Simulation summary

Cr₃Rh₇ (No. 38) | DFT (r2SCAN) | crystallographic density D_x 10.76 g/cm3 | E_hull (compound itself excluded from the hull) 51 meV per atom | E_coh per atom 4.94 eV/atom | DOS(E_F) 0.91 per eV per atom
YAu (Cmcm) | DFT (r2SCAN) | crystallographic density D_x 9.98 g/cm3 | E_hull (compound itself excluded from the hull) -92 meV per atom | E_coh per atom 4.73 eV/atom | DOS(E_F) 0.71 per eV per atom
Cu₆TaNbSe₈ (No. 216) | DFT (r2SCAN) | crystallographic density D_x 5.88 g/cm3 | E_hull (compound itself excluded from the hull) 0 meV per atom | E_coh per atom 4.23 eV/atom
B2 ScCo | DFT (r2SCAN) | crystallographic density D_x 5.58 g/cm3 | E_hull (compound itself excluded from the hull) -80 meV per atom | E_coh per atom 4.66 eV/atom | DOS(E_F) 0.29 per eV per atom
HfZrN (No. 31) | DFT (r2SCAN) | crystallographic density D_x 9.98 g/cm3 | E_hull (compound itself excluded from the hull) 3 meV per atom | E_coh per atom 7.01 eV/atom | DOS(E_F) 0.41 per eV per atom
CaMg₅O₆ (No. 12) | DFT (r2SCAN) | crystallographic density D_x 3.54 g/cm3 | E_hull (compound itself excluded from the hull) 66 meV per atom | E_coh per atom 5.25 eV/atom
Tb₂Co₃Ge₅ (No. 72) | DFT (r2SCAN) | crystallographic density D_x 8.84 g/cm3 | E_hull (compound itself excluded from the hull) -5 meV per atom | DOS(E_F) 0.47 per eV per atom
GdMgIn (No. 189) | DFT (r2SCAN) | crystallographic density D_x 6.33 g/cm3 | E_hull (compound itself excluded from the hull) -57 meV per atom | E_coh per atom 3.20 eV/atom | DOS(E_F) 0.14 per eV per atom
Hf2CuAl3 (R-3m) | DFT (r2SCAN) | crystallographic density D_x 8.46 g/cm3 | E_hull (compound itself excluded from the hull) -25 meV per atom | E_coh per atom 5.07 eV/atom | DOS(E_F) 0.58 per eV per atom
RhPtZn₃Sn₂ (No. 194) | DFT (r2SCAN) | crystallographic density D_x 9.77 g/cm3 | E_hull (compound itself excluded from the hull) 10 meV per atom | E_coh per atom 3.57 eV/atom | DOS(E_F) 0.33 per eV per atom
Mn5SiC (Cmcm) | DFT (r2SCAN) | crystallographic density D_x 6.69 g/cm3 | E_hull (compound itself excluded from the hull) 15 meV per atom | E_coh per atom 4.24 eV/atom | DOS(E_F) 0.56 per eV per atom [lab value: Mn5SiC (Cmc21): density = 6.67 g/cm³ (X-ray density, X-ray diffraction)]
Cs2GeAs2 (Ibam) | vdW-DF-cx | crystallographic density D_x 4.52 g/cm3 | E_hull (compound itself excluded from the hull) -40 meV per atom